{"formula": "BaSnV2O8", "sg": "C2/m", "xc": "r²SCAN", "EFG Vzz (V) [×10²¹ V/m²]": 1.58, "EFG asymmetry parameter η at the V site": 0.68, "magnitude of CQ(V) [MHz]": 1.99, "highest-frequency V NQR line [MHz]": 0.405}
{"formula": "MgIr2Al3", "sg": "Cmmm", "xc": "r²SCAN", "Drude plasma energy ħΩ_p [eV]": 6.27, "rms band velocity at the Fermi level [×10⁵ m/s]": 10.6, "ρ0λ product [×10⁻¹⁶ Ω m²]": 13.7, "lowest plasma frequency ωp [eV]": 5.63, "largest principal value of ωp [eV]": 6.93, "resistivity scaling figure of merit ρλ for the best axis [×10⁻¹⁶ Ω m²]": 12.8}
{"formula": "Ba2MgAu2", "sg": "Ibam", "xc": "r²SCAN", "daylight transmittance of a 10 nm film [%]": 41, "width of the photon-energy range with hyperbolic dispersion [eV]": 0.00, "mean imaginary part of the interband dielectric function from 800 to 2500 nm": 31}
{"formula": "Li6V5O12", "sg": "P1", "xc": "r2SCAN+U", "magnetization [T]": 0.40}
{"formula": "Hf2ZrNi2Pd2P4", "sg": "Pm", "xc": "r²SCAN", "reflectivity for light of wavelength 450 nm [%]": 46, "reflectivity for light of wavelength 550 nm [%]": 48, "reflectivity for light of wavelength 633 nm [%]": 51, "reflectivity for light of wavelength 650 nm [%]": 51}
{"formula": "RaIn2O4", "sg": "P2_1/m", "xc": "r2SCAN shifted to the HSE06 gap", "static refractive index n(0)": 1.95, "electronic dielectric constant": 3.78, "589 nm refractive index": 1.99, "double refraction at long wavelengths": 0.020, "589 nm birefringence": 0.021, "νd": 28}
{"formula": "La3Sb2Te", "sg": "P-3m1", "xc": "r2SCAN+rVV10", "modulus of rigidity [GPa]": 32.4, "Young's modulus (Y) [GPa]": 82.0, "Poisson's ratio": 0.26, "crystallographic density Dx [g/cc]": 6.32, "K [GPa]": 58.2, "AU": 1.9}
{"formula": "La4Ti5Te3O24", "sg": "P1", "xc": "r2SCAN shifted to the HSE06 gap", "refractive index at 589 nm for light polarized at 33° to b": 2.07, "n(589 nm) at 33° from the a axis": 2.18, "RI at 589 nm (close to the ab-plane normal)": 2.20}
{"formula": "VCrGa", "sg": "I4mm", "xc": "r²SCAN", "magnitude of CQ(Cr) [MHz]": 14.7, "highest-frequency Cr NQR line [MHz]": 7.35, "EFG Vzz (Ga) [×10²¹ V/m²]": -6.47, "EFG asymmetry parameter η at the Ga site": 0.00, "magnitude of CQ(Ga) [MHz]": 26.8, "highest-frequency Ga NQR line [MHz]": 13.4}
{"formula": "Nb", "xc": "r²SCAN", "bare Drude plasma energy [eV]": 9.25, "ħω of the lowest plasmon [eV]": 10.65, "localized surface plasmon resonance quality factor −ε1/ε2 at 633 nm": 0.09, "solar absorptance at zero transmittance [%]": 31, "daylight transmittance of a 10 nm film [%]": 22, "mean imaginary part of the interband dielectric function from 800 to 2500 nm": 7.9, "experiment": "plasma energy 7.21 eV (from infrared Drude fit, optical)"}
{"formula": "NaZnVO4", "sg": "I-4", "xc": "r²SCAN", "EFG Vzz (Na) [×10²¹ V/m²]": 1.07, "EFG asymmetry parameter η at the Na site": 0.00, "magnitude of CQ(Na) [MHz]": 2.69, "highest-frequency Na NQR line [MHz]": 1.34, "EFG Vzz (Zn) [×10²¹ V/m²]": 2.02, "EFG asymmetry parameter η at the Zn site": 0.00}
{"formula": "CaYGa2", "sg": "Amm2", "xc": "r²SCAN", "closest Ga–Ga contact distance [angstrom]": 2.60, "shortest Y–Ga bond length [angstrom]": 3.09, "shortest Ca–Ga bond length [angstrom]": 3.11}
{"formula": "Ti3Rh4Au", "sg": "R-3m", "xc": "r²SCAN", "bulk elastic modulus [GPa]": 209}
{"formula": "La6Sn2AsTe3", "sg": "C2/m", "xc": "r2SCAN+rVV10", "Drude plasma energy ħΩ_p [eV]": 2.53, "rms band velocity at the Fermi level [×10⁵ m/s]": 5.87, "ρ0λ product [×10⁻¹⁶ Ω m²]": 46.4, "lowest plasma frequency ωp [eV]": 2.21, "largest principal value of ωp [eV]": 2.77, "resistivity scaling figure of merit ρλ for the best axis [×10⁻¹⁶ Ω m²]": 39.0}
{"formula": "C2H6K3O8P", "sg": "P-1", "xc": "HSE06", "computed energy band gap [eV]": 6.66}
{"formula": "Pb2Cu2Cl7", "sg": "C2/m", "xc": "r2SCAN+rVV10", "shortest Cu–Cl bond length [angstrom]": 2.25, "shortest Pb–Cl bond length [angstrom]": 2.85}
{"formula": "CaEu4F10", "sg": "Immm", "xc": "r²SCAN", "E_form [eV/atom]": -4.11}
{"formula": "Bi2O3", "sg": "Pm", "xc": "HSE06", "computed energy band gap [eV]": 2.78, "experiment": "Bi2O3 (α, monoclinic, P21/c): band gap 2.8 eV"}
{"formula": "SrLaMnTiO6", "sg": "P2/c", "xc": "r2SCAN+U", "average net Bader charge per Sr atom [e]": 1.62, "average net Bader charge per La atom [e]": 2.16, "average net Bader charge per Mn atom [e]": 1.80, "average net Bader charge per Ti atom [e]": 2.37, "average net Bader charge per O atom [e]": -1.32}
{"formula": "C8HCsN4O2", "sg": "P-1", "xc": "r2SCAN+rVV10", "electron density-of-states effective mass [m_0]": 11, "CB effective density of states at 300 K [per cm³]": 8.7e+20, "energy difference between the first and second conduction bands [eV]": 0.03, "hole eff. mass [m_0]": 3.1, "density-of-states mass md* for holes [m_0]": 5.4, "effective DOS Nv (T = 300 K) [per cm³]": 3.2e+20}
{"formula": "ThPd2Si2", "sg": "I4/mmm", "xc": "r²SCAN", "bare Drude plasma energy [eV]": 4.94, "lowest principal unscreened plasma frequency [eV]": 4.38, "ħω of the lowest plasmon [eV]": 15.35, "solar absorptance at zero transmittance [%]": 46, "daylight transmittance of a 10 nm film [%]": 27, "width of the photon-energy range with hyperbolic dispersion [eV]": 0.00}
{"formula": "La4Zn3In", "sg": "R-3m", "xc": "r²SCAN", "bulk elastic modulus [GPa]": 48}
{"formula": "Pb3OSeS", "sg": "P2_1/m", "xc": "r2SCAN+rVV10", "average net Bader charge per Pb atom [e]": 1.07, "average net Bader charge per O atom [e]": -1.22, "average net Bader charge per Se atom [e]": -0.98, "average net Bader charge per S atom [e]": -1.01}
{"formula": "Cu12Sb3AsS16", "sg": "Amm2", "xc": "r²SCAN", "DOS at EF with SOC [per eV per atom]": 0.09}